First-principles data

formula  symmetry  case  expt.  theory  remark  result
LaCO₃F  P6̄2m  +3.6% shear strain between [0001] and [11-20]  -  GGA-PBEsol  -  elastic strain energy 1.783 meV atom⁻¹; shear component of the stress tensor 1.294 GPa
In₅Ga₂P₅As₂  R3m  -0.75% biaxial strain in the (0001) plane  -  GGA-PBEsol  doubtful: the gap is so narrow that the bands may be crossed or inverted  calculated minimum direct band gap 0.116 eV
VNi  P4/mmm  -  -  TM  -  volume 12 Å³/atom
AlGa3CO4  Cc  -  -  r²SCAN  -  average ε_∞ 3.604; directionally averaged long-wavelength refractive index 1.898
arsenic triselenide  R3̄m  +1.2% biaxial strain in the (0001) plane  unstrained As2Se3 (phase not stated): optical gap = 1.78 eV (single crystal, 298 K, photon energy where absorption coefficient is 100 cm-1)  N12-SX  -  calculated band gap E_g 0.8 eV
Ba₃SiS₄O  R3m  -  -  r2SCAN+D3(BJ)-ATM  -  volume 28 Å³/atom
Al₂B₃N₄P  Imm2  -  -  TASK  doubtful  hole effective mass (harmonic mean over directions) 0.384 m_0
Ta₂Co₃Cu  R3̄m  +6.75% shear strain between [0001] and [1-100]  -  r²SCAN  -  electronic density of states near the Fermi level (within about 0.2 eV) 0.924 states/eV per atom; elastic strain energy 19.58 meV atom⁻¹; shear component of the stress tensor 7.517 GPa
Rb₄KH₅  R3̄m  -  -  r2SCAN+D4  -  lowest q = 0 optical phonon frequency ν_opt (minus sign if imaginary) 35.02 cm-1; average ε_∞ 2.650; directionally averaged long-wavelength refractive index 1.628; birefringence (n_e − n_o) 0.001
tungstenite (tungsten disulfide)  P6₃/mmc  +0.75% uniaxial strain along [11-20]  unstrained WS2 (2H, P63/mmc): band gap = 1.4 eV (bulk, indirect)  HSE06+D3(BJ)  -  calculated band gap E_g 1.6 eV
AgInZrSe₃  P2₁/m  -  -  PET-MAD-S 1.6 (machine-learned potential)  -  ΔE_f -0.9 eV atom⁻¹
Rb2ZnO2  Ibam  -  -  LAK  -  calculated minimum direct band gap 2.681 eV
Al₃As₂Sb  I4̄m2  +2.25% biaxial strain in the (110) plane  -  WC  -  calculated minimum direct band gap 0.874 eV
InAl7N8  P3m1  on the lattice of GaAl7N8  -  DFT-LDA  -  calculated band gap E_g 1.6 eV
Mo₂Pt₃Ag₃  Amm2  -  -  GGA-PBEsol  without LO-TO splitting  highest phonon wavenumber at q = 0 (without LO–TO splitting) 218 cm-1
Sr₃Ca₃CoCu₂Al₃  Cm  -  -  r²SCAN  -  mean separation ⟨d⟩ between copper and its 3 closest neighbors 2.505 angstrom; mean separation ⟨d⟩ between cobalt and its 3 closest neighbors 2.379 angstrom
MgBi₂O₆  P3̄1m  -  -  r²SCAN  -  CBM effective mass 0.22 m_0
LiZnSeCl  R3m  -  -  HSE  -  calculated minimum direct band gap 3.270 eV
KInAg₂F₄  Pm  -  -  PET-MAD-S 1.6 (machine-learned potential)  -  volume 16 Å³/atom
Mg3TaRh4  R-3m  -  -  r²SCAN  -  ρ_calc 9.217 g/cm3; ⟨d_NN⟩ 2.644 angstrom; cell parameter a 4.408 angstrom; cell parameter along the c axis 21.38 angstrom; mean bond length between the Ta site and its 8 nearest neighbours 2.656 angstrom
Ag2AuTlTiS4  P-42m  -  -  HSE12  without LO-TO splitting  highest phonon wavenumber at q = 0 (without LO–TO splitting) 400 cm-1
HfSi2  P6422  -  -  SCAN  -  electronic density of states near the Fermi level (within about 0.2 eV) 0.338 states/eV per atom
Ti₄GeC₂P  P6̄m2  on the lattice of Hf4GeC2P  -  r2SCAN-L  doubtful: the average over energy may be far from the value at the Fermi level itself, and can even change the other way  electronic density of states near the Fermi level (within about 0.2 eV) 0.449 states/eV per atom
WC-type vanadium nitride  -  -  VN (NaCl type, Fm-3m): band gap = 0 eV (a metal, no gap)  rev-vdW-DF2  -  calculated band gap E_g 0.0 eV